formula; symmetry; theory; remark; result
Ca₄N₂Te; #63; HSE06; -; "computed least direct gap 1.62 eV; computed band gap with spin-orbit coupling 1.53 eV; computed least direct gap with spin-orbit coupling 1.60 eV"
TiTlF₄; #15; HSE06; -; "computed least direct gap 3.24 eV; computed band gap with spin-orbit coupling 3.04 eV"
NpAuCl₆; #2; HSE06; -; computed least direct gap 1.95 eV
CuFe3(PO4)4; Pm; r2SCAN+U; -; computed least direct gap 0.69 eV
Rh₃Ba₂O₈; #12; HSE06; -; computed least direct gap 1.66 eV
Pu₂YCs₃Se₆; #12; HSE06; -; computed least direct gap 2.43 eV
CoLa₆Ge₂S₁₄; #143; HSE06; -; computed least direct gap 2.85 eV
CrCs₃F₇; #55; HSE06; -; computed least direct gap 2.60 eV
K3NdSm2Se6; C2/m; r2SCAN+rVV10; 4f levels left out; computed least direct gap 2.59 eV
RbKCeF6; P-31c; r2SCAN; -; computed least direct gap 3.58 eV
V₂Ag₂O₇; #43; HSE06; -; computed least direct gap 1.93 eV
AgPO₃; #14; HSE06; -; "computed least direct gap 4.17 eV; computed band gap with spin-orbit coupling 3.78 eV"